When an ordered monolayer of the alkyne C20H38 (R-C≡CH → RCC* + ½ H2, R = octadecyl) on Pt(111) (clean surface) (1-molecule cell, 5 molecules/nm²) is calculated with rev-vdW-DF2, the N_gauche in the tails is 0 per cell, the number of adsorbate–surface bonds averaged over the molecules is 5 per molecule and the mean molecule–substrate carbon–platinum bond distance is 2.08 Å.

When an ordered monolayer of the carboxylic acid C13H23F3O2 (R-COOH → RCOO* + H*, R = 12,12,12-trifluorododecyl, H* on a surface anion) on pristine GaN(10-10) (2-molecule cell, 2.43 molecules/nm²) is calculated with rev-vdW-DF2, the N_gauche in the tails is 0 per cell, the number of adsorbate–surface bonds averaged over the molecules is 2 per molecule and the mean molecule–substrate oxygen–gallium bond distance is 1.99 Å.

We ran rev-vdW-DF2 on an ordered monolayer of the alcohol C12H26O (R-OH → RO* + H*, R = dodecyl, H* on a surface anion) on clean monoclinic ZrO2(001) (1-molecule cell, 3.73 molecules/nm²) and found that its N_gauche in the tails is 0 per cell, its number of adsorbate–surface bonds averaged over the molecules is 2 per molecule and its mean molecule–substrate oxygen–zirconium bond distance is 2.18 Å.

We ran rev-vdW-DF2 on an ordered monolayer of the phosphonic acid C11H26NO3P (R-PO(OH)2 → RPO3H* + ½ H2, R = 11-aminoundecyl) on bare Ni(111) (3.85 molecules per nm², 1 per cell) and found that its N_gauche in the tails is 0 per cell, its number of adsorbate–surface bonds averaged over the molecules is 2 per molecule and its mean molecule–substrate oxygen–nickel bond distance is 1.96 Å.

We ran rev-vdW-DF2 on an ordered monolayer of the phosphonic acid C8H19O3P (R-PO(OH)2 → RPO3* + H2, R = octyl) on Ag(111) (clean surface) (2-molecule cell, 3.97 molecules/nm²) and found that its N_gauche in the tails is 0 per cell, its number of adsorbate–surface bonds averaged over the molecules is 4.5 per molecule and its mean molecule–substrate oxygen–silver bond distance is 2.29 Å.

When an ordered monolayer of the carboxylic acid C13H23F3O2 (R-COOH → RCOO* + H*, R = 12,12,12-trifluorododecyl, H* on a surface anion) on clean monoclinic HfO2(001) (2-molecule cell, 2.53 molecules/nm²) is calculated with rev-vdW-DF2 (remark: includes a rearrangement of the surface), the N_gauche in the tails is 0 per cell, the number of adsorbate–surface bonds averaged over the molecules is 2 per molecule and the mean molecule–substrate oxygen–hafnium bond distance is 2.18 Å.

When an ordered monolayer of the alkyne C14H26 (R-C≡CH → RCC* + ½ H2, R = dodecyl) on Rh(111) (clean surface) (2-molecule cell, 4.6 molecules/nm²) is calculated with rev-vdW-DF2, the N_gauche in the tails is 0 per cell, the number of adsorbate–surface bonds averaged over the molecules is 5.5 per molecule and the mean molecule–substrate carbon–rhodium bond distance is 2.12 Å.

We ran rev-vdW-DF2 on an ordered monolayer of the sulfonic acid C10H5F17O3S (R-SO3H → RSO3* + H*, R = 1H,1H,2H,2H-perfluorodecyl, H* on a surface anion) on bare rutile GeO2(110) (2.24 molecules per nm², 2 per cell) (remark: sensitive to the slab's thickness) and found that its N_gauche in the tails is 1 per cell, its number of adsorbate–surface bonds averaged over the molecules is 2 per molecule and its mean molecule–substrate oxygen–germanium bond distance is 2.04 Å.

We ran rev-vdW-DF2 on an ordered monolayer of the amine C10H6F17N (R-NH2 → RNH2*, R = 1H,1H,2H,2H-perfluorodecyl) on bare rutile SnO2(110) (2-molecule cell, 3.11 molecules/nm²) (remark: sensitive to the slab's thickness) and found that its N_gauche in the tails is 0 per cell, its number of adsorbate–surface bonds averaged over the molecules is 1 per molecule and its mean molecule–substrate nitrogen–tin bond distance is 2.29 Å.

We ran rev-vdW-DF2 on an ordered monolayer of the carboxylic acid C12H24O3 (R-COOH → RCOO* + ½ H2, R = 11-hydroxyundecyl) on Ir(111) (clean surface) (2-molecule cell, 4.49 molecules/nm²) and found that its N_gauche in the tails is 0 per cell, its number of adsorbate–surface bonds averaged over the molecules is 2 per molecule and its mean molecule–substrate oxygen–iridium bond distance is 2.11 Å.

We ran rev-vdW-DF2 on an ordered monolayer of the carboxylic acid C9H18O2 (R-COOH → RCOO* + ½ H2, R = octyl) on Ti(0001) (clean surface) (1-molecule cell, 4.49 molecules/nm²) (remark: r2SCAN+rVV10's magnetism here may be an artefact; a carboxylate has bent over, and binds through its carbon too; without spin, though the layer may be magnetic) and found that its N_gauche in the tails is 0 per cell, its number of adsorbate–surface bonds averaged over the molecules is 9 per molecule, its mean molecule–substrate oxygen–titanium bond distance is 2.13 Å and its mean molecule–substrate carbon–titanium bond distance is 2.39 Å.

We ran rev-vdW-DF2 on an ordered monolayer of the carboxylic acid C12H22O2 (R-COOH → RCOO* + H*, R = undec-10-enyl, H* on a surface anion) on bare (101) surface of anatase TiO2 (2-molecule cell, 5.17 molecules/nm²) and found that its N_gauche in the tails is 0 per cell, its number of adsorbate–surface bonds averaged over the molecules is 1 per molecule and its mean molecule–substrate oxygen–titanium bond distance is 1.95 Å.